Simulation summary

DFT-PBEsol gives rhombohedral Al1 B1 N2 (R3m, rhombohedral) (-1% uniaxial deformation along [0001]) a mean transverse strain of 0.172 %.
DFT (r2SCAN) gives cubic Au1 Li3 (Fm-3m, cubic) (+3% uniaxial deformation along [001]) (remark: doubtful) a mean transverse strain of -1.375 %.
DFT-PBEsol gives T2-MgAl2C2 (P-3m1, trigonal) (-1% uniaxial deformation along [11-20]) a mean transverse strain of 0.263 %.
DFT-PBEsol gives AlB2-type MgB2 (P6/mmm) (-0.8% uniaxial strain along [0001]) a mean transverse strain of 0.045 %.